Simulation summary

zirconium manganese nitride (ZrMn₃N) [P4/mmm, tetragonal] by r2SCAN+rVV10 → atomic volume 13.6 A^3/atom
bunsenite (nickel monoxide) by PBE+U → largest local moment 1.69 μ_B, μ_0M_s 0.00 T, magnetic energy difference ΔE = E_other − E_FM (lowest-energy other order) -84 meV per magnetic atom; vs measured: ordered moment 1.77 μB (for Ni)
sodium iron palladium fluoride (NaFePdF₆) [P312, trigonal] by r2SCAN+U → calculated minimum direct energy gap 2.33 eV
Pd₃Ti₃Si₂As [P6̄2m, hexagonal] by DFT-r2SCAN → heat of formation -0.82 eV per atom
lanthanum platinum phosphide (LaPtP) [P6₃/mmc, hexagonal] by DFT-r2SCAN → mass per unit volume 9.52 g/cm3, energy relative to competing phases -90 meV/atom, atomization energy per atom 5.89 eV per atom, total DOS at the Fermi energy 0.28 per eV per atom
tungsten tetrafluoride [Fmmm, orthorhombic] by r2SCAN+U → heat of formation -2.59 eV per atom
lutetium oxybromide [Pmmn, orthorhombic] by rev-vdW-DF2 → mass per unit volume 6.57 g/cm3, energy relative to competing phases 44 meV/atom
potassium rhodium thallium hydride (KRhTlH₇) [Cm, monoclinic] by DFT-r2SCAN → heat of formation -0.11 eV per atom